Computed values

r2SCAN with half a core hole predicts that an O atom (neighbours Ga at 1.86 Å (which has 4 O), Ga at 1.87 Å (4 O), Ga at 1.89 Å (4 O)) in indium gallium oxide (amorphous, 1 In per 5 Ga) (quenched, defect-free, sample ID 5, 1 eV broadening applied, energy calibrant: measured ZnO peak) (remark: not checked against measurements; a learned potential made the glass) has an O K-edge XANES peak height (absolute cross section, peak 1 of 4) of 1.09 Mb, an O K-edge XAS peak cross-section (peak 2 of 4) of 1.08 Mb, an O K-edge XAS peak height (absolute cross section, 3rd of 4 peaks) of 1.02 Mb and a σ_peak (O K-edge, peak 4 of 4) of 0.50 Mb.

r2SCAN with half a core hole gives an O atom (neighbours Zn at 1.93 Å (which has 4 O), Zn at 1.96 Å (5 O), In at 2.01 Å (5 O), Zn at 2.07 Å (5 O)) in indium zinc oxide (amorphous, 2 In per 1 Zn) (quenched, defect-free, sample ID 2, 1 eV broadening applied, energy calibrant: measured ZnO peak) (remark: not checked against measurements; a learned potential made the glass) an O K-edge XANES peak height (absolute cross section, peak 1 of 3) of 0.93 Mb, an O K-edge XAS peak cross-section (peak 2 of 3) of 0.96 Mb and an O K-edge XAS peak height (absolute cross section, 3rd of 3 peaks) of 0.51 Mb.

r2SCAN with a full core hole gives an O atom (neighbours Ga at 1.83 Å (which has 4 O), Ga at 1.87 Å (5 O), Zn at 1.95 Å (4 O)) in gallium zinc oxide (amorphous, 2 Ga per 1 Zn) (quenched, defect-free, sample ID 1, 1 eV broadening applied, energy calibrant: measured ZnO peak) (remark: not checked against measurements; a learned potential made the glass) an O K-edge XANES peak height (absolute cross section, peak 1 of 2) of 1.17 Mb and an O K-edge XAS peak cross-section (peak 2 of 2) of 0.59 Mb.

LAK with a full core hole on r2SCAN geometries predicts that an O atom (neighbours Ga at 1.83 Å (which has 4 O), Ga at 1.92 Å (4 O), In at 2.36 Å (6 O), Zn at 2.42 Å (5 O)) in a-InGaZnO (In:Ga:Zn = 2:3:1) (quenched, defect-free, sample ID 7, 1 eV broadening applied, energy calibrant: measured ZnO peak) (remark: not checked against measurements; a learned potential made the glass) has an O K-edge XANES peak height (absolute cross section, peak 1 of 3) of 1.21 Mb, an O K-edge XAS peak cross-section (peak 2 of 3) of 1.26 Mb and an O K-edge XAS peak height (absolute cross section, 3rd of 3 peaks) of 0.48 Mb.

LAK with a full core hole on r2SCAN geometries gives an O atom (of a hydroxyl; neighbours Zn at 1.88 Å (which has 4 O), Zn at 1.97 Å (5 O); H at 0.972 Å; 0.97 Å from the defect) at interstitial H (charge +1; as a hydroxyl; nearest metals Zn at 2.3 Å, Zn at 2.5 Å, Zn at 2.8 Å, Ga at 3.1 Å and Zn at 3.1 Å) in a-InGaZnO (In:Ga:Zn = 3:1:2) (broadening = 1 eV, energy calibrated to expt. ZnO peak) (remark: not checked against measurements; a learned potential made the glass) a cross-section at the top of the only O K-edge NEXAFS peak of 1.56 Mb.

r2SCAN with a full core hole gives an O atom (neighbours Ga at 1.86 Å (which has 4 O), Zn at 1.96 Å (5 O), In at 2.22 Å (6 O), In at 2.30 Å (5 O); 1.55 Å from the defect) at an O vacancy (charge +2; the missing O was bonded to 3 In and 1 Zn; nearest metals In at 1.8 Å, Zn at 2.2 Å, In at 2.4 Å, In at 2.6 Å and Zn at 3.3 Å) in a-InGaZnO₄ obtained at a quenching rate of 270 K ps⁻¹ (broadening = 1 eV, energy calibrated to expt. ZnO peak) (remark: not checked against measurements; a learned potential made the glass; includes a lasting rearrangement of the glass) an O K-edge XANES peak height (absolute cross section, peak 1 of 2) of 1.23 Mb and an O K-edge XAS peak cross-section (peak 2 of 2) of 0.50 Mb.

r2SCAN with a full core hole gives an O atom (neighbours Ga at 1.85 Å (which has 4 O), In at 2.05 Å (5 O), In at 2.12 Å (6 O)) in a-InGaZnO (In:Ga:Zn = 3:2:1) (quenched, defect-free, sample ID 4, 1 eV broadening applied, energy calibrant: measured ZnO peak) (remark: not checked against measurements; a learned potential made the glass) an O K-edge XANES peak height (absolute cross section, peak 1 of 2) of 0.88 Mb and an O K-edge XAS peak cross-section (peak 2 of 2) of 0.88 Mb.

r2SCAN with a full core hole predicts that an O atom (neighbours Ga at 1.83 Å (which has 5 O), Ga at 1.84 Å (4 O), Zn at 2.01 Å (5 O)) in gallium zinc oxide (amorphous, 5 Ga per 1 Zn) (quenched, defect-free, sample ID 8, 1 eV broadening applied, energy calibrant: measured ZnO peak) (remark: not checked against measurements; a learned potential made the glass) has an O K-edge XANES peak height (absolute cross section, peak 1 of 3) of 0.94 Mb, an O K-edge XAS peak cross-section (peak 2 of 3) of 1.01 Mb and an O K-edge XAS peak height (absolute cross section, 3rd of 3 peaks) of 0.35 Mb.